Computed values

[r2SCAN+D3(BJ)] B1 SiC (remark: doubtful: it includes the strain energy of another functional's geometry): energy of formation = 0.42 eV per atom [lab value: SiC (phase not stated): formation enthalpy = -65.3 kJ/mol, or -0.338 eV/atom (298 K, marked uncertain)]
[WC] orthorhombic NbTa (Cmmm), lattice fixed to that of TaMo: density of states at the Fermi level = 1.289 states/eV per atom, mean Fermi velocity = 5.774 10⁵ m/s
[PET-OMAD-S (machine-learned potential)] hcp Cu (P6_3/mmc), +2% biaxial strain parallel to (0001), zero out-of-plane strain (remark: without LO-TO splitting): top optical phonon = 242 cm⁻¹
[PBEsol] orthorhombic Pb3C2Ge (Imm2): volume = 22.1 Å³ per atom